Formula	Symmetry	System	Functional	Remark	Result	measured
Hf$_2$Zr$_2$S$_7$Se	P3m1	-	HSE06+D3(BJ)	-	computed width of the largest electronic gap close to E$_F$ 1.173 eV; computed E$_{gap}$ (HOMO-LUMO) 1.173 eV	-
Sr2PdSn3	Fmmm	Pt substituting for Pd, 1 in 4	HSE12	-	density of states within about 0.4 eV of the Fermi energy 0.349 states/eV per atom	-
Mg$_2$AgGaS$_4$	I$\bar{4}$2m	-	r2SCAN	-	unit-cell parameter a 5.732 Å; unit-cell parameter c 10.73 Å	-
FeCo7Ni2	P3m1	Zn substituting for Co (site 3 of 7), 14.3% Zn	LDA	doubtful	total spin moment per cell 12.5 Bohr magnetons	-
CaPd2In7	I4/mmm	-	PET-OMat-S (machine-learned potential)	-	atomic volume 24 Å³/atom	-
GaNbO4	I41md	(110) surface, 4.6 Å film	HSE06	-	surface energy σ 0.7 J/m2	-
RaCoTeO6	P312	-	r2SCAN	-	density of states within about 0.4 eV of the Fermi energy 0.317 states/eV per atom; spin polarization ratio near the Fermi energy -97.84 %; highest spin magnetic moment among all atomic sites 0.715 Bohr magnetons	-
Au$_3$Cu$_{12}$Zn$_{10}$Ag$_2$	C2/m	near pair	CHGNet 0.3.0 (machine-learned potential)	-	defect–defect interaction energy (negative if attractive) 0.094 eV	-
ordered Sn$_{1.5}$Ge$_{1.5}$N$_4$	Imm2	-	PBEsol	-	v$_t$ (polycrystal) 4.070 km s⁻¹; elastic Debye temperature θ$_D$ 594.2 K	-
MgPtPdGe	F$\bar{4}$3m	-	PET-OMAD-S (machine-learned potential)	-	atomic volume 15 Å³/atom	-
FePd$_3$	R$\bar{3}$m	-	MS-PBEl	-	density of states within about 0.2 eV of the Fermi energy 0.855 states/eV per atom; average Fermi velocity 3.979 10⁵ m/s; spin polarization ratio near the Fermi energy -41.08 %; highest spin magnetic moment among all atomic sites 3.212 Bohr magnetons	FePd3 (Pm-3m): ordered moment = 3 μB (for Fe, atomically ordered, neutron diffraction)
MgSnSi$_2$O$_7$	C2	point defect Ga$_{Si}$, substituted fraction x = 1/6	r2SCAN	-	total spin moment per cell 1 Bohr magnetons; highest spin magnetic moment among all atomic sites 0.176 Bohr magnetons	-